First-principles data

When RaPb₂BrF₅ (P4/nmm, No. 129) is calculated with r²SCAN, the E_hull is 0.0 meV/atom, the cohesive energy per atom is 4.30 eV per atom, the crystal density is 7.63 g/cm3 and the formation energy with SOC is -2.792 eV per atom. We ran r²SCAN on K₂CuH₂F₈ (P2₁/c, No. 14) and found that its number of 2p electrons per fluorine atom in filled states is 5.6 and its VBM-referenced center of mass of the occupied F 2p partial DOS is -1.88 eV. We ran r²SCAN on ordered Ni₃As₀.₅P₀.₅ (Amm2, No. 38) and found that its (ρλ)_max (worst transport axis) is 13.5 ×10⁻¹⁶ Ω m². We ran r2SCAN+U shifted to the HSE06 gap on Zn₃Co₃(AsO₄)₄ (P2₁/c, No. 14) and found that its n(589 nm) for E ⊥ bc is 1.84, its refractive index nb at 589 nm is 1.88 and its RI at 589 nm (along c) is 1.88. When La4PtIn (F-43m) is calculated with r²SCAN, the volume is 31 Å3/atom. When ScPd₁₄Ga (P4/mmm, No. 123) is calculated with r²SCAN, the (ρλ)_max (worst transport axis) is 13.2 ×10⁻¹⁶ Ω m². We ran r²SCAN on Mg₃Ga₁₃ (Amm2, No. 38) and found that its ħω_p (intraband, unscreened) is 6.99 eV, its minimum unscreened plasma energy over polarizations is 6.83 eV, its position of the lowest plasmon resonance is 13.62 eV, its localized surface plasmon resonance quality factor −ε1/ε2 at 633 nm is 2.2, its αs (opaque sample) is 10 % and its luminous transmittance T_lum for a 10 nm thin film is 9 %. When Ca₅GeBr₁₂ (C2/m, No. 12) is calculated with r2SCAN+rVV10, the formation energy per atom is -2.0 eV per atom.